First-principles data

DD-PBE0 + transition-state theory with r2SCAN prefactors run on hydrogen interstitial defect in a-Ga-Zn-O, Ga/Zn = 5/1, 174-atom sample no. 6 (remark: a learned potential made the glass; the activation energy is too high, to judge by measurements) finished: log10 of the diffusion pre-exponential factor D_0 in cm²/s, charge state +1, 100 to 400 °C = -0.7
r2SCAN + transition-state theory run on hydrogen interstitial defect in a-In-Zn-O, In/Zn = 1/1, 162-atom sample no. 1 (remark: a learned potential made the glass; the activation energy is too high, to judge by measurements) finished: log10 of the diffusion pre-exponential factor D_0 in cm²/s, charge state +1, 100 to 400 °C = -1.9
HSE06 + transition-state theory with r2SCAN prefactors run on interstitial H in amorphous In-Ga-Zn oxide (In:Ga:Zn = 2:1:1), 171-atom sample no. 6 (remark: a learned potential made the glass; the activation energy is too high, to judge by measurements) finished: log10 of the diffusion pre-exponential factor D_0 in cm²/s, charge state +1, 100 to 400 °C = -1.8
HISS + transition-state theory with r2SCAN prefactors run on H interstitial in amorphous In-Ga-Zn-O (In:Ga:Zn = 1:4:1), 174-atom sample no. 5 (remark: a learned potential made the glass; the activation energy is too high, to judge by measurements) finished: log10 of the diffusion pre-exponential factor D_0 in cm²/s, charge state +1, 100 to 400 °C = -0.7
r2SCAN + transition-state theory run on H interstitial in amorphous In-Ga-Zn-O (In:Ga:Zn = 2:1:2), 161-atom sample no. 2 (remark: a learned potential made the glass; the activation energy is too high, to judge by measurements) finished: log10 of the diffusion pre-exponential factor D_0 in cm²/s, charge state +1, 100 to 400 °C = -0.8
DD-PBE0 + transition-state theory with r2SCAN prefactors run on interstitial H in amorphous In-Ga-Zn oxide (In:Ga:Zn = 3:1:1), 168-atom sample no. 5 (remark: a learned potential made the glass; the activation energy is too high, to judge by measurements) finished: log10 of the diffusion pre-exponential factor D_0 in cm²/s, charge state +1, 100 to 400 °C = -0.9
HSE06 + transition-state theory with r2SCAN prefactors run on hydrogen interstitial defect in a-Ga-Zn-O, Ga/Zn = 1/1, 162-atom sample no. 8 (remark: a learned potential made the glass; the activation energy is too high, to judge by measurements) finished: log10 of the diffusion pre-exponential factor D_0 in cm²/s, charge state +1, 100 to 400 °C = -2.1